Crystal & Symmetry & Functional & Result \\
\hline
Cu$_{2}$SiSe$_{3}$ & Imm2 & r2SCAN meta-GGA & electric field gradient V$_{zz}$ at Cu 1.68 ×10²¹ V/m²; asymmetry parameter of the electric field gradient at Cu 0.14; magnitude of C$_{Q}$(Cu) 8.95 MHz; highest NQR transition frequency for Cu 4.49 MHz; electric field gradient V$_{zz}$ at Si -3.26 ×10²¹ V/m²; asymmetry parameter of the electric field gradient at Si 0.51 \\
H$_{5}$O$_{2}$BF$_{4}$ & P2$_{1}$/c & r²SCAN+rVV10 & electric field gradient V$_{zz}$ at B -0.23 ×10²¹ V/m²; asymmetry parameter of the electric field gradient at B 0.72; magnitude of C$_{Q}$(B) 0.222 MHz; highest NQR transition frequency for B 0.120 MHz \\
C14H8Cl4K2O5 & C2/c & r²SCAN+rVV10 & electric field gradient V$_{zz}$ at K -1.77 ×10²¹ V/m²; asymmetry parameter of the electric field gradient at K 0.67; magnitude of C$_{Q}$(K) 2.58 MHz; highest NQR transition frequency for K 1.39 MHz \\
Zn$_{3}$YN$_{3}$ & P6$_{3}$/mmc & r2SCAN meta-GGA & electric field gradient V$_{zz}$ at Y 0.80 ×10²¹ V/m²; asymmetry parameter of the electric field gradient at Y 0.00 \\
IrNiCo$_{2}$Sc$_{4}$ & R$\bar{3}$m & r2SCAN meta-GGA & electric field gradient V$_{zz}$ at Co -0.25 ×10²¹ V/m²; asymmetry parameter of the electric field gradient at Co 0.00; magnitude of C$_{Q}$(Co) 2.56 MHz; highest NQR transition frequency for Co 0.548 MHz; electric field gradient V$_{zz}$ at Ni -0.05 ×10²¹ V/m²; asymmetry parameter of the electric field gradient at Ni 0.00 \\
CdPt$_{3}$ & Cmmm & r2SCAN meta-GGA & electric field gradient V$_{zz}$ at Cd 5.49 ×10²¹ V/m²; asymmetry parameter of the electric field gradient at Cd 0.48 \\
Mg$_{2}$VO$_{7}$P & Cm & r2SCAN meta-GGA & electric field gradient V$_{zz}$ at Mg -1.53 ×10²¹ V/m²; asymmetry parameter of the electric field gradient at Mg 0.61; magnitude of C$_{Q}$(Mg) 7.38 MHz; highest NQR transition frequency for Mg 2.08 MHz; electric field gradient V$_{zz}$ at V 8.79 ×10²¹ V/m²; asymmetry parameter of the electric field gradient at V 0.35 \\
C$_{28}$H$_{36}$S$_{2}$ & P$\bar{1}$ & r²SCAN+rVV10 & electric field gradient V$_{zz}$ at S 17.1 ×10²¹ V/m²; asymmetry parameter of the electric field gradient at S 0.78; magnitude of C$_{Q}$(S) 28.7 MHz; highest NQR transition frequency for S 15.7 MHz \\
Ta$_{3}$InS$_{6}$ & P6$_{3}$/mcm & r2SCAN meta-GGA & electric field gradient V$_{zz}$ at In -4.35 ×10²¹ V/m²; asymmetry parameter of the electric field gradient at In 0.00; magnitude of C$_{Q}$(In) 81.3 MHz; highest NQR transition frequency for In 13.5 MHz; electric field gradient V$_{zz}$ at S -2.11 ×10²¹ V/m²; asymmetry parameter of the electric field gradient at S 0.38 \\
LaY2MgAu4 & R-3m & r2SCAN meta-GGA & electric field gradient V$_{zz}$ at La -5.12 ×10²¹ V/m²; asymmetry parameter of the electric field gradient at La 0.00; magnitude of C$_{Q}$(La) 25.5 MHz; highest NQR transition frequency for La 5.47 MHz; electric field gradient V$_{zz}$ at Y 8.60 ×10²¹ V/m²; asymmetry parameter of the electric field gradient at Y 0.00 \\
TiNa$_{2}$K$_{3}$F$_{9}$ & P$\bar{3}$m1 & r2SCAN meta-GGA & electric field gradient V$_{zz}$ at Na -0.009 ×10²¹ V/m²; asymmetry parameter of the electric field gradient at Na 0.00; magnitude of C$_{Q}$(Na) 0.023 MHz; highest NQR transition frequency for Na 0.011 MHz; electric field gradient V$_{zz}$ at Ti 0.048 ×10²¹ V/m²; asymmetry parameter of the electric field gradient at Ti 0.00 \\
CeIn$_{2}$GaI$_{6}$ & R3 & r²SCAN+U & electric field gradient V$_{zz}$ at Ga 0.41 ×10²¹ V/m²; asymmetry parameter of the electric field gradient at Ga 0.00; magnitude of C$_{Q}$(Ga) 1.70 MHz; highest NQR transition frequency for Ga 0.850 MHz \\